formula; symmetry; theory; heat of formation [eV per atom]
Cs2HgSn3S8; P212121; rev-vdW-DF2; -0.65